DFT results

Sc2Mg5Al intermetallic (Amm2) by r²SCAN => elastic stiffness C44 17.1 GPa, elastic stiffness C55 31.1 GPa, elastic stiffness C66 21.4 GPa
half-Heusler RhTiSb by r²SCAN => elastic stiffness C11 230 GPa, elastic stiffness C12 118 GPa, elastic stiffness C44 66.3 GPa
silicon disulfide (SiS2) (P2_1/c) by r2SCAN+rVV10 => elastic stiffness C11 24.5 GPa, elastic stiffness C12 10.6 GPa, elastic stiffness C13 2.1 GPa, elastic stiffness C22 23.0 GPa, elastic stiffness C23 11.6 GPa, elastic stiffness C33 57.3 GPa
molybdenum pentafluoride (MoF5) (Pbcm) by r2SCAN+U+rVV10 => elastic stiffness C44 12.6 GPa, elastic stiffness C55 12.4 GPa, elastic stiffness C66 10.7 GPa
BiTiSe2 (C2/c) by r²SCAN => elastic stiffness C44 31.8 GPa, elastic stiffness C55 8.0 GPa, elastic stiffness C66 5.5 GPa, elastic stiffness C15 11.0 GPa, elastic stiffness C25 2.3 GPa, elastic stiffness C35 -2.9 GPa
Mn2Co3Al intermetallic (Cmmm) by r²SCAN => elastic stiffness C44 167 GPa, elastic stiffness C55 169 GPa, elastic stiffness C66 81.2 GPa
barium niobium oxide (Ba5Nb5O14) (P2/m) by r²SCAN => elastic stiffness C44 79.3 GPa, elastic stiffness C55 89.3 GPa, elastic stiffness C66 87.1 GPa, elastic stiffness C15 34.8 GPa, elastic stiffness C25 9.2 GPa, elastic stiffness C35 13.3 GPa
CuBiSF2 (Cmcm) by r²SCAN => elastic stiffness C44 33.8 GPa, elastic stiffness C55 27.2 GPa, elastic stiffness C66 -0.5 GPa